Formula & Symmetry & Method & Result \\
\hline
orthorhombic Ba2Mg5Ga3 & Ibam, orthorhombic & r²SCAN & states at the Fermi level per eV per atom of its element (Ba 5d) 0.91; states at the Fermi level per eV per atom of its element (Ga 4s) 0.031; states at the Fermi level per eV per atom of its element (Ga 4p) 1.02 \\
tetragonal Li4PuO5 & I4/m, tetragonal & r2SCAN+U & nearest neighbours (Pu–O) 1.99 Å; nearest neighbours (Li–O) 2.03 Å \\
monoclinic Hf2V4Ga3N3 & C2/c, monoclinic & r²SCAN & calculated band gap with spin-orbit coupling 0.00 eV \\
triclinic Li3Fe2TiO6 & P-1, triclinic & r2SCAN+U shifted to the HSE06 gap & calculated onset above band gap 0.01 eV; onset of direct absorption at 10 per μm 1.77 eV; direct absorption at 589 nm 0.20 per μm; efficiency of an ideal solar cell 0.5 μm thick by direct absorption 19.9 % \\
monoclinic Ca2CuWO6 & P21/c, monoclinic & r²SCAN & hole mass (along b) 0.79 m_e; hole mass (along a) 0.86 m_e \\
Zr6RuIr & I4/mmm & r²SCAN & calculated band gap 0.00 eV \\
monoclinic Mg2Zn3Ga & Cm, monoclinic & r²SCAN & mean Bader basin volume (Mg) 6.7 Å³; mean Bader basin volume (Zn) 21.7 Å³; mean Bader basin volume (Ga) 24.4 Å³ \\
La3NiPt2Sn3 & P-62m & r²SCAN & energy of formation -1.02 eV per atom \\